{"compound": "hydroxylated (-111) surface of monoclinic HfO2 (2.3 terminal OH/nm², 2.3 bridging OH/nm², 2.3 H2O/nm²)", "system": "F atom (no bond to the surface; accepting an H bond from O) of reacted NF3 (split into FNO (with O from the slab, with no bond to the surface) and 2 × F (on Hf)), surface concentration Γ = 0.76 nm⁻²", "method": "HSE06 ΔSCF on r2SCAN+rVV10 geometries", "remark": "not checked against measurements; other products may be lower; less sure, as electrons probably drifted into a level that the hole pulls down; a charge-transfer final state, so the main line may lie higher", "F 1s core-level shift (CLS) from the line of F bound to N in gas-phase NF3 [eV]": -6.27}